r²SCAN run on NaTl2Bi [Fm-3m] finished: cell volume per atom = 30.4 Å3/atom